DFT results

DFT (r2SCAN) run on Pt4Mo5 [#139] finished: Re εr at 633 nm wavelength = -6.6, imaginary part of the dielectric constant at a wavelength of 633 nm = 33
DFT (r2SCAN) run on TiHf3C2Sb2 [#156] finished: Hf 5d projected DOS at the Fermi level (states/eV per Hf atom) = 0.49, Ti 3d projected DOS at the Fermi level (states/eV per Ti atom) = 1.00, C 2p projected DOS at the Fermi level (states/eV per C atom) = 0.090, Sb 5s projected DOS at the Fermi level (states/eV per Sb atom) = 0.025, Sb 5p projected DOS at the Fermi level (states/eV per Sb atom) = 0.54
r2SCAN+rVV10 run on IrNa2Br6 [#162] finished: shortest Ir–Br distance = 2.49 Å, shortest Na–Br distance = 2.89 Å
r2SCAN+rVV10 run on La6BiSe3S2 [C2/m] finished: unscreened intraband plasma energy = 3.42 eV, smallest eigenvalue of the unscreened plasma frequency tensor = 3.08 eV, first (lowest) plasmon energy = 11.16 eV, solar absorptivity of the opaque material = 53 %, visible light transmission (VLT) through a 10 nm film = 64 %, spectral width of the hyperbolic regime = 0.00 eV
r2SCAN+rVV10 run on La4SbAs2Te [P2/m] finished: G-modulus = 38.1 GPa, elastic modulus (E) = 95.9 GPa, Poisson's ratio σ = 0.26, volumetric mass density = 6.25 g/cm^3, inverse volume compressibility = 65.7 GPa, elastic anisotropy (universal index) = 1.4
r2SCAN+rVV10 run on C20H30Se [#5] finished: mean Bader effective charge QB of C = -0.03 e, mean Bader effective charge QB of H = 0.01 e, mean Bader effective charge QB of Se = 0.10 e
DFT (r2SCAN) run on Zn2Mg2Sr [#12] finished: unscreened intraband plasma energy = 5.27 eV, smallest eigenvalue of the unscreened plasma frequency tensor = 4.35 eV, first (lowest) plasmon energy = 10.20 eV, negative of the ratio of the real to the imaginary part of the permittivity at 633 nm = 0.61, solar absorptivity of the opaque material = 30 %, visible light transmission (VLT) through a 10 nm film = 32 %
r2SCAN+rVV10 run on C16H14Ag4I5N [#7] finished: average Bader volume of Ag = 22.1 Å^3, average Bader volume of C = 10.7 Å^3, average Bader volume of N = 10.7 Å^3, average Bader volume of H = 6.3 Å^3, average Bader volume of I = 44.4 Å^3
r2SCAN shifted to the HSE06 gap run on MgB12C2 [Imma] finished: E_onset (direct absorption, α = 1/μm) = 3.29 eV, calculated absorption onset relative to the band gap = 0.35 eV, E_onset (direct absorption, α = 10/μm) = 4.16 eV, α_direct at λ = 589 nm = 0.00 per μm, ideal solar conversion efficiency of a 0.5 micron thick PV cell without phonon-assisted absorption = 2.3 %
DFT (r2SCAN) run on Na2EuCO3F3 [#61] finished: energy separation between the spin-up and spin-down valence band maxima = 0.19 eV, opposite-spin CBM relative to the overall CBM = 3.87 eV
DFT (r2SCAN) run on NiKIO6 [#149] finished: formation energy per atom = -0.86 eV per atom
DFT (r2SCAN) run on Zn3RhBa2Ge4 [#115] finished: colour parameter L* = 79, redness (a*) = -5, b* = 4, CIELAB chroma C* = 7
DFT (r2SCAN) run on Ag5Hg4P8Cl5 [C2/m] finished: single-crystal elastic constant C46 = 1.5 GPa
r2SCAN+U run on MnSrF4 [#88] finished: electron DOS mass mde = 0.55 m_e, effective density of states at the conduction band edge at 300 K = 1e+19 cm⁻³, separation between the lowest conduction band and the next one of the same spin = 1.41 eV, mh = 27 m_e, mdh* = 15 m_e, 300 K effective density of valence-band states NV = 1.4e+21 cm⁻³
DFT (r2SCAN) run on Mg3Ag4Al2 [C2/m] finished: imaginary part of the interband dielectric function at 0.5 eV = 52, imaginary part of the interband dielectric function at 0.75 eV = 37, imaginary part of the interband dielectric function at 1 eV = 29, imaginary part of the interband dielectric function at 1.25 eV = 28, imaginary part of the interband dielectric function at 1.5 eV = 27, imaginary part of the interband dielectric function at 2 eV = 27
r2SCAN+U run on quadruple perovskite Fe4Cu3PrO12 finished: ΔE to next VB (same spin) = 0.00 eV